Simulation summary

| formula | space group | case | theory | result |
|---|---|---|---|---|
| Hg3NBr3 | Pm | - | SOGGA | lowest optical phonon at the zone centre (negative if imaginary) 11.15 cm⁻¹ |
| ordered HgS0.25Se0.25Te0.5 | #121 | -2.4% strain applied along the [110] axis | GGA-PBEsol | lowest optical phonon at the zone centre (negative if imaginary) 15.76 cm⁻¹ |
| LaScTa2O8 | #5 | ε_biax = -3% in the (100) plane | GGA-PBEsol | lowest optical phonon at the zone centre (negative if imaginary) 84.18 cm⁻¹; mean electronic relative permittivity 5.184; long-wavelength refractive index (mean over directions) 2.277 |
| anti-CdI2-type dititanium oxide | - | +2% strain applied along the [1-100] axis | GGA-PBEsol | lowest optical phonon at the zone centre (negative if imaginary) 152.8 cm⁻¹ |
| Na2HgSe2 | #139 | - | N12 | lowest optical phonon at the zone centre (negative if imaginary) 12.00 cm⁻¹; mean electronic relative permittivity 4.484; long-wavelength refractive index (mean over directions) 2.117 |
| La2PdZn | #38 | - | GGA-PBEsol | lowest optical phonon at the zone centre (negative if imaginary) 65.87 cm⁻¹ |
| Mn2AlGe | #107 | - | GGA-PBEsol | lowest optical phonon at the zone centre (negative if imaginary) 113.9 cm⁻¹ |
| SrN6 | #70 | - | r²SCAN | lowest optical phonon at the zone centre (negative if imaginary) 56.89 cm⁻¹ |
| ordered Cd0.25Hg0.75S | #160 | under an applied pressure of 0.5 GPa | GGA-PBEsol | lowest optical phonon at the zone centre (negative if imaginary) 21.19 cm⁻¹ |
| Si3GeSn2 | #156 | - | GFN1-xTB (tight binding) | lowest optical phonon at the zone centre (negative if imaginary) 27.29 cm⁻¹ |
| InAl2As2Sb | Pm | - | GGA-PBEsol | lowest optical phonon at the zone centre (negative if imaginary) 26.15 cm⁻¹ |
| Mg2Sc6O | Fm-3m | - | GGA-PBEsol | lowest optical phonon at the zone centre (negative if imaginary) 60.63 cm⁻¹; electron-phonon coupling constant λ 0.401; electrons' mean free path at 300 K 3.336 nm |
| Na2Ga2OSe3 | #5 | +0.5% strain applied along the [010] axis | GGA-PBEsol | lowest optical phonon at the zone centre (negative if imaginary) 59.36 cm⁻¹; mean electronic relative permittivity 5.337; long-wavelength refractive index (mean over directions) 2.310 |
| YZrCu2In2 | #187 | - | PET-MAD-S 1.6 (machine-learned potential) | lowest optical phonon at the zone centre (negative if imaginary) 92.01 cm⁻¹ |
| cadmium aluminate | #111 | - | HSE | lowest optical phonon at the zone centre (negative if imaginary) 115.0 cm⁻¹ |
| SrPbWO6 | #149 | - | PET-OMat-S (machine-learned potential) | lowest optical phonon at the zone centre (negative if imaginary) 50.54 cm⁻¹ |